Simulation summary

[r2SCAN] Hg8Sb3O4F15 [P1, triclinic]: ρ_calc = 6.39 g cm⁻³, signed distance to the hull of all other phases (positive above) = 37 meV atom⁻¹, cohesion energy = 2.90 eV/atom
[r2SCAN] Zn3LuNa2Ge3 [P3m1, trigonal]: ρ_calc = 5.92 g cm⁻³, signed distance to the hull of all other phases (positive above) = 33 meV atom⁻¹, cohesion energy = 2.81 eV/atom, electronic DOS g(EF) = 0.25 per eV per atom
[r2SCAN+rVV10] ZnBaCl4 [Pnna, orthorhombic]: ρ_calc = 3.41 g cm⁻³, signed distance to the hull of all other phases (positive above) = -4 meV atom⁻¹, cohesion energy = 3.76 eV/atom
[r2SCAN] ThLiGeAs [P4/nmm, tetragonal]: ρ_calc = 7.55 g cm⁻³, signed distance to the hull of all other phases (positive above) = 25 meV atom⁻¹, cohesion energy = 4.55 eV/atom, electronic DOS g(EF) = 0.16 per eV per atom